Computed values

HfSnS3 in Pnma, V on Hf's site by r2SCAN+rVV10 with HSE06 band edges → (0/-) defect level above the top of the valence band 0.51 eV, (0/-) defect level below the bottom of the conduction band 1.16 eV, (-/2-) defect level above the top of the valence band 1.23 eV, (-/2-) defect level below the bottom of the conduction band 0.44 eV
Sr5CaAl2O8F2 in Fmm2, Li on Sr's site, site 8d at 0.17 0 0.34 by DD-RSH-CAM (remark: further charges may be stable) → (3+/+) defect level above the top of the valence band 1.53 eV, (3+/+) defect level below the bottom of the conduction band 6.28 eV, (+/-) defect level above the top of the valence band 2.06 eV, (+/-) defect level below the bottom of the conduction band 5.75 eV
Be2Si2As3P in C2, vacancy on the Si sublattice by hybrid DFT (HSE06) (remark: further charges may be stable) → (2+/+) defect level above the top of the valence band 0.11 eV, (2+/+) defect level below the bottom of the conduction band 1.49 eV, (+/0) defect level above the top of the valence band 0.61 eV, (+/0) defect level below the bottom of the conduction band 0.99 eV, (0/2-) defect level above the top of the valence band 1.54 eV, (0/2-) defect level below the bottom of the conduction band 0.06 eV
zircon-type HfSiO4, complex of a vacancy on the O sublattice and Ti replacing Hf by hybrid DFT (HSE06) (remark: some electrons of Ti_Hf–v_O(-3) may be the host's own) → (2-/3-) defect level above the top of the valence band 6.94 eV, (2-/3-) defect level below the bottom of the conduction band 0.30 eV
chalcopyrite BeGeN2, vacancy on the Ge sublattice by r2SCAN with HSE06 band edges → (3-/4-) defect level above the top of the valence band 3.84 eV, (3-/4-) defect level below the bottom of the conduction band 0.62 eV
monoclinic ZrO2 in P2_1/c, vacancy on the Zr sublattice by hybrid DFT (HSE06) (remark: the host may rearrange around v_Zr(0); the host may rearrange around v_Zr(-1); v_Zr can rearrange into a lower defect) → (0/-) defect level above the top of the valence band 1.96 eV, (0/-) defect level below the bottom of the conduction band 3.24 eV
In2TeO6 in P321, vacancy on the Te sublattice, 1a position with (x, y, z) = (0, 0, 0) by r2SCAN with HSE06 band edges → (+/0) defect level above the top of the valence band 2.25 eV, (+/0) defect level below the bottom of the conduction band 0.84 eV, (0/2-) defect level above the top of the valence band 2.62 eV, (0/2-) defect level below the bottom of the conduction band 0.47 eV, (2-/3-) defect level above the top of the valence band 3.03 eV, (2-/3-) defect level below the bottom of the conduction band 0.06 eV
PdSeO3 in P2_1/m, native O interstitial by r2SCAN+rVV10 with HSE06 band edges (remark: further charges may be stable) → (-/2-) defect level above the top of the valence band 1.75 eV, (-/2-) defect level below the bottom of the conduction band 1.09 eV
YVO4 in I41/amd, interstitial H by DD-RSH-CAM → (+/0) defect level above the top of the valence band 3.23 eV, (+/0) defect level below the bottom of the conduction band 3.08 eV
Sc2Te3 in Fddd, Hf replacing Sc, Wyckoff site 16g, x = 0.12, y = 0.12, z = 0.04 by r2SCAN+rVV10 with HSE06 band edges → (+/0) defect level above the top of the valence band 0.59 eV, (+/0) defect level below the bottom of the conduction band 0.01 eV
CsTmZnSe3 in Cmcm, F on Se's site, site 8f at 0 0.38 0.56 by hybrid DFT (HSE06) (remark: 4f levels left out) → (+/-) defect level above the top of the valence band 2.24 eV, (+/-) defect level below the bottom of the conduction band 0.82 eV
SnYF7 in P2_1/c, Mg replacing Y by hybrid DFT (HSE06) (remark: further charges may be stable) → (+/0) defect level above the top of the valence band 1.28 eV, (+/0) defect level below the bottom of the conduction band 6.39 eV, (0/-) defect level above the top of the valence band 1.86 eV, (0/-) defect level below the bottom of the conduction band 5.81 eV